Calculated properties

pristine monoclinic HfO2(001), surface Hf atom (bonded to 4 O, and to 2 F of the adsorbate; 0.8 Å below the adsorbate-free surface's top heavy atom) beside reacted SiF4 (split into F3Si (on Hf and O) and F (on Hf)), 0.95 nm⁻² coverage | HSE06 ΔSCF on r2SCAN+rVV10 geometries (remark: its lab check passed, but had no case like this; the surface is metastable, as it has a lower form; its calibration, in a metal, may not carry over; other products may be lower; less sure for a transition metal in a compound) | Hf 4f7/2 binding energy (referenced to the vacuum level of the adsorbate-free surface, calibrated to one measured line) 22.43 eV